Crystal; Space group; Functional; Remark; Polycrystalline shear wave velocity [km/s]; ΘD (elastic) [K]
SrCa3O12; No. 5; MACE-MPA-0 (machine-learned potential); -; 2.910; 412.4
Sr2Ca2Pt2Pd; No. 160; r²SCAN; -; 1.766; 198.2
Ge4Se7O; No. 1; MACE-MPA-0 (machine-learned potential); -; 1.611; 176.2
YMnC2; No. 194; GGA-PBEsol; -; 4.390; 640.7
Ti8Al2C3NO2; No. 8; MACE-MPA-0 (machine-learned potential); -; 4.383; 637.1
Ni6Co2Cu3Al; No. 71; EAM (force field); -; 2.762; 407.4
Mg5STe3Se; Cm; PET-MAD-S 1.6 (machine-learned potential); -; 2.138; 230.6
Ta2Re4W; No. 12; PET-OMAD-S (machine-learned potential); -; 2.341; 313.6
Sc6TeS4; C2/m; GGA-PBEsol; -; 3.426; 423.5
BaCa3Zn2N2Sb2; Pm; MACE-MPA-0 (machine-learned potential); -; 2.122; 245.2
MgAsP; No. 33; r²SCAN; -; 2.769; 315.6
TiV5Pd3; Fmm2; MACE-MPA-0 (machine-learned potential); doubtful: it relaxed to a cell whose proportions differ from the given one's by over 8%; 2.305; 317.3